Q: What does DFT (r2SCAN) give for SrSnSiO5 (C2/c)?
A: The ⟨q_Bader⟩(Sr) is 1.66 e, the ⟨q_Bader⟩(Sn) is 2.64 e, the ⟨q_Bader⟩(Si) is 3.31 e and the ⟨q_Bader⟩(O) is -1.52 e.